Computed values

When the reaction [C2H3O2]* + Mo(cht)(CO)3 → [C2H3O2]Mo(cht)(CO)2* + CO (Mo(cht)(CO)3 = tricarbonyl(cycloheptatriene)molybdenum) at a full inhibitor layer of acetic acid (bound by AcOH + OH* → C2H3O2* + H2O; 3.4 per nm²) on amorphous SiO2 with 4.1 OH/nm² (10 Pa gas pressure, 1.45 nm² cell) is calculated with transition-state theory on HSE06-D3(BJ)//r2SCAN+rVV10 (remark: not checked against measurements; an unconfirmed saddle; one patch of a glass that a learned potential made; the slab has a lower form; with estimated vibrations), the log10 of the site-normalised net rate (s⁻¹) at 150 °C, parallel reactions not considered is -11.8, the log10 of the site-normalised net rate (s⁻¹) at 250 °C, parallel reactions not considered is -9.7 and the log10 of the site-normalised net rate (s⁻¹) at 350 °C, parallel reactions not considered is -8.3.
We ran transition-state theory on r2SCAN+rVV10 on the reaction N-H* + HfCp2Me2 → N-Hf(C5H5)2Me* + CH4 (HfCp2Me2 = bis(cyclopentadienyl)dimethylhafnium) on amorphous Si3N4 with surface densities of 4.3 NH2 and 4.3 NH per nm² (10 Pa gas pressure, 1.16 nm² cell) (remark: this method missed its lab check on sticking probabilities; its edge-sharing tetrahedra may be unusually reactive; one patch of a glass that a learned potential made; the slab has a lower form) and found that its log10 of the site-normalised net rate (s⁻¹) at 150 °C, parallel reactions not considered is -4.0, its log10 of the site-normalised net rate (s⁻¹) at 250 °C, parallel reactions not considered is -3.8, its log10 of the site-normalised net rate (s⁻¹) at 350 °C, parallel reactions not considered is -3.7 and its log10 of the site-normalised net rate (s⁻¹) at 450 °C, parallel reactions not considered is -3.6.
We ran transition-state theory on r2SCAN+rVV10 on the reaction Ru(tmm)(CO)3 → C7H5O3Ru* + H* (by C-H scission; Ru(tmm)(CO)3 = tricarbonyl(trimethylenemethane)ruthenium) at a full inhibitor layer of CF3COOH (bound by CF3COOH → C2O2F3* + ½ H2; 6.3 per nm²), less one molecule per cell, on Ru(0001) (clean surface) (10 Pa gas pressure, 1.57 nm² cell) (remark: not checked against measurements; from a constrained structure, not a true saddle; the inhibitors move aside, over an unknown barrier; the top may be a constrained point on the way into the layer; with estimated vibrations) and found that its log10 of the site-normalised net rate (s⁻¹) at 150 °C, parallel reactions not considered is -21.7, its log10 of the site-normalised net rate (s⁻¹) at 250 °C, parallel reactions not considered is -17.9 and its log10 of the site-normalised net rate (s⁻¹) at 350 °C, parallel reactions not considered is -15.2.